## TiVGe4 in F222, no. 22, (110) facet, 8.5 Å slab
GGA-PBEsol results
γ_surf: 1.8 J m-2

## NiAgAl2 in C2/m, no. 12, (010) facet, 8.5 Å slab
EAM (force field) results
γ_surf: 1.3 J m-2

## CdZnO2 in R3m, no. 160, (11-20) facet, 10.1 Å slab
GGA-PBEsol results
γ_surf: 0.7 J m-2

## alpha-quartz SiO2, (0001) facet, 18.4 Å slab
r²SCAN results
remark: doubtful: it includes the strain energy of another functional's geometry
γ_surf: 2.5 J m-2
experimental value: SiO2 (quartz, P3121): mean surface energy 0.78 J/m² (powder)

## Ge4Si3C in P3m1, no. 156, (11-20) facet, 5.6 Å slab
PET-OMat-S (machine-learned potential) results
γ_surf: 0.5 J m-2

## TaNbC2 in P-6m2, no. 187, (11-20) facet, 9.2 Å slab
GGA-PBE results
remark: doubtful: it includes the strain energy of another functional's geometry
γ_surf: 2.4 J m-2

## CoCu3 in Cmcm, no. 63, (001) facet, 7.0 Å slab
r²SCAN results
remark: doubtful: it includes the strain energy of another functional's geometry
γ_surf: 1.9 J m-2

## chalcopyrite CuAlS2, (110) facet, 5.6 Å slab
PET-OMAD-S (machine-learned potential) results
γ_surf: 0.5 J m-2

## TiMoC in P3m1, no. 156, (11-20) facet, 4.5 Å slab
GGA-PBE results
γ_surf: 2.9 J m-2

## MgCd3S2Te2 in R3m, (11-20) surface, 6.5 Å film
GGA-PBEsol results
γ_surf: 0.3 J m-2

## B2 NiMn in Pm-3m, (110) surface, 4.1 Å film
MEAM (force field) results
γ_surf: 1.3 J m-2

## rutile IrO2, (100) facet, 11.3 Å slab
LDA results
remark: doubtful: it includes the strain energy of another functional's geometry
γ_surf: 2.6 J m-2